Simulation summary

Task: estimate the revTPSS result for CaZrTi2O7 [C2].
Answer: effective mass of electrons 2.85 m0